- antipolar Pbca HfO2 (010) slab in vacuum (6 cation layers), indices for (a, b, c) = (10.0, 5.2, 5.0) Å, 2 H2O(ads) per 50 Å² on each side: LDA on r2SCAN+rVV10 geometries (remark: not checked against measurements; sensitive to the arrangement of H) magnitude of the vacuum-level step across the film 0.01 eV
- W solute at the (11-21)[1-100] STGB in hcp Ru, on Ru sites, solute coverage 4.77 atoms/nm²: r2SCAN + Landauer transport (remark: this method missed its lab check on pure metals' clean boundaries; may not be converged) RA_doped − RA_clean 0.117 fΩ m², specific resistance 0.513 fΩ m², average electron reflection coefficient 44.7 %, G/A (Landauer) 0.8696 ×10¹⁵ S/m²
- amorphous In-Ga-Zn oxide (In:Ga:Zn = 5:1:6), In atom (bonded to 6 O; to 5 O without the defect; 3.51 Å from the defect) at interstitial H (charge -1; as H on metal; nearest metals In at 1.9 Å, In at 2.0 Å, In at 2.2 Å, Zn at 2.9 Å and In at 3.5 Å): DFT (r2SCAN) (remark: not checked against measurements; a learned potential made the glass; usually not the lowest form at this charge; includes a lasting rearrangement of the glass; without the cell's charged background, about 0.2 eV higher per unit of positive charge; with the core hole its sign may differ) initial-state In 1s binding energy relative to the average for indium in the defect-free film -0.26 eV, change in the atom's initial-state In 1s binding energy on introducing the defect -0.45 eV
- Nb-doped 2H-MoTe2 (P63/mmc, 12.5% of Mo sites substituted, 1.6×10²¹ cm⁻³), layered bulk, periodic dopants (q = 0), undoped r2SCAN+rVV10 cell, w/o SOC: HSE06 on r2SCAN+rVV10 geometries (remark: this method missed its lab check) rigid-band m*_opt of the dopant-free host at matched hole concentration 1.29 mₑ, unscreened plasma energy of the undoped host in the rigid-band approximation at the same hole concentration 1.31 eV
- intermediate of the gas-phase ligand exchange MoCp(CO)2(NO) + AlH3 → MoH(CO)2(NO) + AlH2Cp, singlet, with both the reactant and the product bonds: r2SCAN-D4//ωB97X-D3(BJ) (remark: not checked against measurements) H(298 K) − ΣH(free reactants, 298 K) -44.6 kJ mol⁻¹
- Si(111) with a monolayer of H (one on each outermost Si atom), etch step (*Si)3Si• + CH3F(g) → (*Si)3SiF + CH3(g) (the dangling bond taking F from CH3F), simulation cell of 1.15 nm²: transition-state theory on HSE06-D3(BJ)//r2SCAN+rVV10 with a ωB97M-V cluster correction (remark: r2SCAN+rVV10 missed its lab check on barriers; semilocal DFT tends to lower or remove radicals' barriers) log₁₀[r(1 Torr, 25 °C)/s⁻¹] for reaction from the gas phase (r per free site) -10.1, log₁₀[r(1 Torr, 250 °C)/s⁻¹] for reaction from the gas phase (r per free site) -3.8, log₁₀[r(1 Torr, 600 °C)/s⁻¹] for reaction from the gas phase (r per free site) -0.2, log₁₀ of the surface reaction rate constant k (s⁻¹) from the adsorbed state at 25 °C -2.9
- fluorinated α-Al2O3(0001), with 10.2 F per nm², reaction Al(CO)* + 3 F* → Al vacancy + AlF3(CO)(g) at a top Al atom (originally bonded to 3 F and 3 O), in a rebuilt form of the surface, 1.37 nm² cell: rev-vdW-DF2//r2SCAN+rVV10 (remark: not checked against measurements; the starting site has a lower form; the surface has many rebuilt forms, and lower ones may exist) etch product desorption energy 4.18 eV
- a-InZnO (In:Zn = 1:3), O atom (bonded to 1 In and 3 Zn; 2.73 Å from the defect) (the higher in coupling of 2 such) at an O vacancy holding two H (charge 0; as two H on metals; the missing O was bonded to 2 In and 2 Zn; nearest metals Zn at 1.9 Å, Zn at 2.3 Å, In at 2.4 Å, In at 2.6 Å and Zn at 2.7 Å): HSE06 on r2SCAN geometries (remark: such values missed their lab check; a learned potential made the glass; includes a lasting rearrangement of the glass) oxygen-17 quadrupolar coupling C_Q 1.28 MHz
- isolated neutral Ti–Mo atom pair, energetically lowest electronic state obtained: scalar-relativistic r2SCAN highest occupied molecular orbital energy at a separation of 2 Å -4.06 eV
- a-InGaO (In:Ga = 1:1), O atom (bonded to 1 In and 2 Ga; 3.44 Å from the defect) at interstitial H (charge -1; as a hydroxyl; nearest metals Ga at 2.5 Å, In at 2.7 Å, Ga at 2.8 Å, In at 3.1 Å and Ga at 3.3 Å): LAK on r2SCAN geometries (remark: such values missed their lab check; a learned potential made the glass; it may ionize in a larger cell; metals trap two of the electrons, and in HSE06 such forms are almost never as stable as charge +1; includes a lasting rearrangement of the glass) oxygen-17 quadrupolar coupling C_Q 4.64 MHz
- model Ru native oxide: disordered RuO2 overlayer on Ru(0001), 3.8 OH per nm², reaction O-H* + SiMe3(NMe2) → O-SiMe3* + HNMe2 (SiMe3(NMe2) = (dimethylamino)trimethylsilane), A = 1.57 nm² per cell: rev-vdW-DF2//r2SCAN+rVV10 (remark: r2SCAN+rVV10 missed its lab check on barriers; a structure isn't fully relaxed; includes a change of the surface's moments; includes a rearrangement of the surface; its electronic state is in doubt; one patch of a glass that a learned potential made; other bonds change too) E_TS − E_IS, with the adsorbed state as initial state (IS) 0.86 eV
- gas-phase reaction Te(nPr)Cl → TeCl + nPr: a collision-limit estimate on ωB97M(2)//PBE0-D3(BJ) (remark: not checked against measurements; spin-orbit coupling is treated only roughly) log10 of an upper bound on the high-pressure rate constant in s⁻¹ at 200 °C -6.2, log10 of an upper bound on the high-pressure rate constant in s⁻¹ at 300 °C -1.8, log10 of an upper bound on the high-pressure rate constant in s⁻¹ at 400 °C 1.2
- Nb(110) with a terrace F density of 7.3 per nm², etch step *NbOF + *F → NbOF2(g) (the Nb is an adatom, and takes F from the terrace), surface area of 1.23 nm² per cell: r2SCAN+rVV10 (remark: the open-shell product is less sure) ZPE correction to the reaction energy toward the non-interacting products -0.05 eV
- one Cr atom on free-standing monolayer 1T-SnS2 with two S vacancies, one in each face and as close as they can be: HSE06+rVV10 on r2SCAN+rVV10 geometries (remark: not checked against measurements) penetration barrier through the sheet from the landing site 1.45 eV, cross-layer diffusion barrier from the global-minimum site 2.79 eV
- an O vacancy near the interface of amorphous HfO2 on amorphous In2O3, 0.5 Å into the amorphous In2O3 from interface 2, total charge 0, reaction: the O vacancy + H2 → 2 H on its cations: HISS (remark: one path at one site in one model; may include a change elsewhere in the stack; not checked against measurements) reverse activation energy 0.68 eV
- a free-standing (100) film of 6 cation layers cut from non-polar orthorhombic (Pbcn) ZrO2, indexed on a 5.0 × 5.6 × 5.2 Å cell, in-plane lattice relaxed, with areas as cut, bare: r2SCAN+rVV10 (remark: not checked against measurements) energy of the parent bulk crystal relative to the bulk monoclinic (P21/c) phase 142.5 meV per cation
- wurtzite-structured AlN(0001) thin film with boron-terminated ZrB2(0001) top and bottom electrodes shorted together, t = 8 cation planes, ZrB2 (AlB2 type) strained to film, abrupt, single-domain, planes numbered along +P: r2SCAN+rVV10 (remark: not checked against measurements) local cation–anion polar displacement normal to the interface at cation plane 7 0.61 Å, local cation–anion polar displacement normal to the interface at cation plane 8 0.62 Å
- Mo on the Si site at the Σ11 (113)[1-10] symmetric tilt grain boundary of fluorite-structured CoSi2, number of solute atoms per unit GB area = 1.07 nm⁻²: r2SCAN + Landauer transport (remark: this method missed its lab check on pure metals' clean boundaries; may not be converged) RA_doped − RA_clean 0.74 fΩ m², specific resistance 2.73 fΩ m², average electron reflection coefficient 68.6 %, G/A (Landauer) 0.2515 ×10¹⁵ S/m²
- Si0.5Ge0.5(100)(2×1) with one Cl per dimer atom, etch step (*Ge)2GeCl2 + H(g) → (*Ge)GeHCl2 + *Ge• (H• breaking the Ge-Ge back bond; once the site has reacted with 1 Cl2), at a site where one Ge atom starts bonded to Cl at 2.14, Cl at 2.25, Ge at 2.43, Ge at 2.53 Å, 1.22 nm² cell: HSE06-D3(BJ)//r2SCAN+rVV10 (remark: not checked against measurements; includes the strain of a crowded layer; one random arrangement of the alloy) ΔE_rxn (separated reactants → product) -2.14 eV
- a-InGaZnO4 model prepared by cooling at 3 K/ps, In atom (bonded to 5 O and 1 H; to 6 O without the defect; 2.27 Å from the defect) at an O vacancy holding two H (charge +2; as one H on metal and a hydroxyl; the missing O was bonded to 2 In and 1 Ga; nearest metals Ga at 1.9 Å, In at 2.0 Å, In at 2.3 Å, Ga at 3.3 Å and Zn at 3.6 Å): DFT (r2SCAN) (remark: not checked against measurements; a learned potential made the glass; without the cell's charged background, about 0.2 eV higher per unit of positive charge; with the core hole its sign may differ) initial-state In 1s binding energy relative to the average for indium in the defect-free film 0.68 eV, change in the atom's initial-state In 1s binding energy on introducing the defect 0.70 eV
- wurtzite ZnO with Mg on 50% of the cation sites, (0001) film at +2% biaxial strain, one quasi-random Zn24Mg24O48 cell, single domain: r2SCAN+rVV10 (remark: this method missed its lab check) effective d33 of a film clamped by its substrate, along the film normal 16.82 pm/V
- diamond-cubic Ge in Fd-3m, Gd on Ge's site: DFT (r2SCAN) Gd–Ge nearest-neighbour bond length for charge +1 2.72 Å, off-center distance of the Gd dopant, charge state +1 1.19 Å, Gd–Ge nearest-neighbour bond length for charge -1 2.78 Å, off-center distance of the Gd dopant, charge state -1 1.14 Å
- cation-deficient wurtzite AlN with 2.08% of cation sites vacant to compensate Zr on 6.25% of cation sites, (0001) film, equibiaxial strain -2%, one SQS realization, cell contents Al44Zr3N48: r2SCAN+rVV10 (remark: not checked against measurements) basal-plane static dielectric constant at fixed strain 8.12, static dielectric constant along c at fixed strain 11.54
- interstitial H near the a-Al2O3/a-InGaZn4O7 interface, depth of 2.2 Å in amorphous InGaZn4O7 from interface 1, 1 O neighbor(s) in charge state +1, 2 Ga neighbor(s) in charge state -1: TASK (remark: one site in one model; shallow levels aren't counted) most stable charge state over the full E_F range of the a-InGaZn4O7 bandgap 1 e
- isolated neutral Zr–Nb atom pair, zero of energy at infinitely separated atoms, lowest electronic state obtained: scalar-relativistic ωB97M-V (remark: not checked against measurements) V(r = 1.3 Å) 43.04 eV, V(r = 1.4 Å) 24.77 eV, V(r = 1.5 Å) 13.22 eV, V(r = 1.6 Å) 6.087 eV, V(r = 1.8 Å) -0.636 eV, V(r = 2 Å) -2.496 eV
- bare TiN(100) slab, reaction Hf(NMe2)4 → C8H23HfN4* + H* (by C-H scission, on the surface's metal atoms; Hf(NMe2)4 = tetrakis(dimethylamido)hafnium) at a full inhibitor layer of pyridine (bound by pyridine → C5H4N* + ½ H2; 4.5 per nm²), less one molecule per cell,, surface cell area 1.78 nm², p = 10 Pa: transition-state theory on rev-vdW-DF2//r2SCAN+rVV10 (remark: not checked against measurements; a higher saddle may lie on the way; its electronic state is in doubt; with estimated vibrations) Arrhenius activation energy referenced to the adsorbed state at 250 °C 2.36 eV, log10[k(250 °C)/s⁻¹] for the adsorbed precursor state reacting -15.0
- Mo in Im-3m, free-standing 1.26 nm diameter [100] nanowire, 25 atoms per repeat, 300 K, current along the wire: RPBE on rescaled r2SCAN geometries (remark: not checked against measurements) ballistic conductance at E − E_F = -0.2 eV 22.4 G₀, ballistic conductance at E − E_F = -0.1 eV 21.7 G₀, ballistic conductance at E − E_F = +0.1 eV 18.8 G₀, ballistic conductance at E − E_F = +0.2 eV 17.8 G₀
- P substituting for Si at the (011) twin boundary in MnP-type NiSi, one solute atom per 0.66 nm²: DFT (r2SCAN) (remark: not checked against measurements) Rice-Wang change in cleavage work per impurity atom (negative when embrittling), impurity at its minimum-energy site on either cleaved surface -0.71 eV, ΔW_sep per unit area with the solute on its preferred fracture surface, at the most stable site -0.17 J m⁻², surface binding energy of the solute with respect to a substitutional site in bulk NiSi, most stable site on either fracture surface, negative for binding -0.82 eV
- gas-phase dissociative ionization e⁻ + BEt2Cl → BEtCl + C2H5⁺ + 2 e⁻: CCSD(T)//ωB97X-D3(BJ) (remark: not checked against measurements) 0 K thermochemical threshold energy 12.42 eV
- single-layer In2S3 with an α-In2Se3-type structure, subjected to +4% biaxial strain, after structural optimization of a polar input geometry, tetracoordinate metal beneath hexacoordinate metal: HSE06 on r2SCAN+rVV10 geometries (remark: not checked against measurements) calculated energy gap 1.8 eV
- polar orthorhombic (Pca21) HfO2 with C on 3.12% of the cation sites, fully relaxed at zero stress, one Hf31CO64 special quasirandom structure, uniform switching path that exchanges the polar and spacer layers: r2SCAN+rVV10 (remark: this method missed its lab check; real films switch at far lower fields) intrinsic E_c from the steepest slope of the path (forward) 16.2 MV/cm, E_c (intrinsic, max. path slope, backward) 10.1 MV/cm
- gas-phase dissociative electron attachment e⁻ + HfCpH3 → HfH3⁻ + Cp: ωB97M-V//ωB97X-D3(BJ) (remark: not checked against measurements; a ground state's spin is unsure) 0 K thermochemical threshold energy 4.55 eV